First-principles data

Formula	System	Method	Closest O-Ru approach [angstrom]	net atomic charge of the O solute from Bader analysis [e]	Voronoi atomic volume at the oxygen solute [Å3]
interstitial O at the asymmetric 53° grain boundary (12 -10 -2 3)/(-4 -6 10 13) in hcp Ru	site ranked 2 of 161 from the most stable by a learned potential, 0.77 solute atoms per nm²	DFT (r2SCAN)	2.00	-0.98	12.2